With DFT (r2SCAN), we obtain for AlPtNb2 (space group Fm-3m) a solar absorptance of a flat surface of 41 %, a plasmonic quality factor −ε1/ε2 at 633 nm of 0.00, a power reflection coefficient at 633 nm of 53 % and a visible light transmittance of a film 10 nm thick of 23 %. Calculations on NbInS2 (space group P-6m2) with r2SCAN+rVV10 yield a solar absorptance of a flat surface of 52 %, a plasmonic quality factor −ε1/ε2 at 633 nm of 0.00 and a power reflection coefficient at 633 nm of 37 %. Calculations on Ni2Hf3Sc (space group Fmm2) with DFT (r2SCAN) yield a solar absorptance of a flat surface of 37 %, a plasmonic quality factor −ε1/ε2 at 633 nm of 0.30, a power reflection coefficient at 633 nm of 61 %, a visible light transmittance of a film 10 nm thick of 24 %, a difference in reflectivity between polarization directions at a wavelength of 633 nm of 7 points and an imaginary part of the interband dielectric function averaged over 800–2500 nm of 49.2. Calculations on NiLi2Ge (space group F-43m) with DFT (r2SCAN) yield a solar absorptance of a flat surface of 31 %, a plasmonic quality factor −ε1/ε2 at 633 nm of 1.11, a power reflection coefficient at 633 nm of 67 %, a visible light transmittance of a film 10 nm thick of 52 %, a difference in reflectivity between polarization directions at a wavelength of 633 nm of 0 points and an imaginary part of the interband dielectric function averaged over 800–2500 nm of 12.6. Calculations on Cu5Zn4Ga (space group R-3m) with DFT (r2SCAN) yield a solar absorptance of a flat surface of 23 %, a plasmonic quality factor −ε1/ε2 at 800 nm of 7.26, a power reflection coefficient at 800 nm of 95 %, a visible light transmittance of a film 10 nm thick of 38 %, a difference in reflectivity between polarization directions at a wavelength of 800 nm of 0 points and an ωp,mid/ωp,max (principal values) of 1. With DFT (r2SCAN), we obtain for Ir3LuB2 (space group P6/mmm) a solar absorptance of a flat surface of 44 %, a plasmonic quality factor −ε1/ε2 at 633 nm of 0.00, a power reflection coefficient at 633 nm of 54 %, a visible light transmittance of a film 10 nm thick of 24 %, a difference in reflectivity between polarization directions at a wavelength of 633 nm of 21 points and an imaginary part of the interband dielectric function averaged over 800–2500 nm of 30.6. With r2SCAN+rVV10, we obtain for hafnium tin carbide MAX phase a solar absorptance of a flat surface of 46 %, a plasmonic quality factor −ε1/ε2 at 633 nm of 0.00, a power reflection coefficient at 633 nm of 47 %, a visible light transmittance of a film 10 nm thick of 28 %, a difference in reflectivity between polarization directions at a wavelength of 633 nm of 12 points and an ωp,mid/ωp,max (principal values) of 1. Calculations on Sn2SrNaP2 (space group P4mm) with r2SCAN+rVV10 yield a solar absorptance of a flat surface of 57 %, a plasmonic quality factor −ε1/ε2 at 633 nm of 0.00, a power reflection coefficient at 633 nm of 37 %, a visible light transmittance of a film 10 nm thick of 46 %, a difference in reflectivity between polarization directions at a wavelength of 633 nm of 18 points and an ωp,mid/ωp,max (principal values) of 1. Calculations on Sn2PtNiMg2 (space group P-4m2) with DFT (r2SCAN) yield a solar absorptance of a flat surface of 29 %, a plasmonic quality factor −ε1/ε2 at 633 nm of 0.91, a power reflection coefficient at 633 nm of 63 %, a visible light transmittance of a film 10 nm thick of 43 %, a difference in reflectivity between polarization directions at a wavelength of 633 nm of 1 points and an imaginary part of the interband dielectric function averaged over 800–2500 nm of 26.1. With r2SCAN+rVV10, we obtain for RhMgH (space group P4/mmm) a solar absorptance of a flat surface of 40 %, a plasmonic quality factor −ε1/ε2 at 1064 nm of 0.30, a power reflection coefficient at 1064 nm of 65 %, a visible light transmittance of a film 10 nm thick of 32 % and a difference in reflectivity between polarization directions at a wavelength of 1064 nm of 2 points. With DFT (r2SCAN), we obtain for C14 Laves phase BaNa2 a solar absorptance of a flat surface of 27 %, a plasmonic quality factor −ε1/ε2 at 633 nm of 1.98, a power reflection coefficient at 633 nm of 76 % and a luminous transmittance T_lum at a film thickness of 10 nm of 64 %. Calculations on C15 Au2Na with DFT (r2SCAN) yield a solar absorptance of a flat surface of 32 %, a plasmonic quality factor −ε1/ε2 at 555 nm of 1.76, a power reflection coefficient at 555 nm of 77 %, a visible light transmittance of a film 10 nm thick of 49 % and a difference in reflectivity between polarization directions at a wavelength of 555 nm of 0 points. Calculations on NiAs-type IrSn (space group P63/mmc) with DFT (r2SCAN) yield a solar absorptance of a flat surface of 39 %, a plasmonic quality factor −ε1/ε2 at 633 nm of 0.51, a power reflection coefficient at 633 nm of 58 %, a visible light transmittance of a film 10 nm thick of 31 %, a difference in reflectivity between polarization directions at a wavelength of 633 nm of 29 points and an imaginary part of the interband dielectric function averaged over 800–2500 nm of 16.5. Calculations on BiBa2Sb2 (space group Immm) with r2SCAN+rVV10 yield a solar absorptance of a flat surface of 54 %, a plasmonic quality factor −ε1/ε2 at 1550 nm of 0.46, a power reflection coefficient at 1550 nm of 47 %, a visible light transmittance of a film 10 nm thick of 36 %, a difference in reflectivity between polarization directions at a wavelength of 1550 nm of 62 points and an ωp,mid/ωp,max (principal values) of 0.51. Calculations on BaPd2Sb2 (space group I4/mmm) with r2SCAN+rVV10 yield a solar absorptance of a flat surface of 48 %, a plasmonic quality factor −ε1/ε2 at 532 nm of 0.11, a power reflection coefficient at 532 nm of 50 %, a visible light transmittance of a film 10 nm thick of 37 % and a difference in reflectivity between polarization directions at a wavelength of 532 nm of 20 points. With r2SCAN+rVV10, we obtain for CaAuZn (space group Pnma) a solar absorptance of a flat surface of 32 %, a plasmonic quality factor −ε1/ε2 at 633 nm of 0.22, a power reflection coefficient at 633 nm of 53 %, a visible light transmittance of a film 10 nm thick of 27 % and a difference in reflectivity between polarization directions at a wavelength of 633 nm of 7 points. With DFT (r2SCAN), we obtain for C40 vanadium disilicide (space group P6222) a solar absorptance of a flat surface of 51 %, a plasmonic quality factor −ε1/ε2 at 633 nm of 0.00, a power reflection coefficient at 633 nm of 51 %, a difference in reflectivity between polarization directions at a wavelength of 633 nm of 6 points and an ωp,mid/ωp,max (principal values) of 0.67. Calculations on Tl2K (space group P63/mmc) with DFT (r2SCAN) yield a solar absorptance of a flat surface of 28 %, a plasmonic quality factor −ε1/ε2 at 800 nm of 0.83, a power reflection coefficient at 800 nm of 71 %, a visible light transmittance of a film 10 nm thick of 39 %, a difference in reflectivity between polarization directions at a wavelength of 800 nm of 1 points and an ωp,mid/ωp,max (principal values) of 1. With DFT (r2SCAN), we obtain for NiTaP (space group Pnma) a solar absorptance of a flat surface of 46 %, a plasmonic quality factor −ε1/ε2 at 450 nm of 0.00, a power reflection coefficient at 450 nm of 45 % and a difference in reflectivity between polarization directions at a wavelength of 450 nm of 7 points. Calculations on YPdGa (space group Pnma) with DFT (r2SCAN) yield a solar absorptance of a flat surface of 40 %, a plasmonic quality factor −ε1/ε2 at 633 nm of 0.49, a power reflection coefficient at 633 nm of 61 % and a luminous transmittance T_lum at a film thickness of 10 nm of 37 %. Calculations on Ba2Sb3 (space group Immm) with r2SCAN+rVV10 yield a solar absorptance of a flat surface of 52 %, a plasmonic quality factor −ε1/ε2 at 1550 nm of 0.19, a power reflection coefficient at 1550 nm of 48 %, a visible light transmittance of a film 10 nm thick of 36 %, a difference in reflectivity between polarization directions at a wavelength of 1550 nm of 55 points and an ωp,mid/ωp,max (principal values) of 0.49. Calculations on Ca2C6P (space group P-3m1) with r2SCAN+rVV10 yield a solar absorptance of a flat surface of 61 %, a plasmonic quality factor −ε1/ε2 at 633 nm of 0.00 and a power reflection coefficient at 633 nm of 18 %. With DFT (r2SCAN), we obtain for Nb4N5 (space group I4/m) a solar absorptance of a flat surface of 39 % and a visible light transmittance of a film 200 nm thick of 0.0 %. Calculations on CsTh2Te6 (space group Immm) with DFT (r2SCAN) yield a solar absorptance of a flat surface of 63 %, a plasmonic quality factor −ε1/ε2 at 633 nm of 0.00, a power reflection coefficient at 633 nm of 33 % and a visible light transmittance of a film 10 nm thick of 66 %.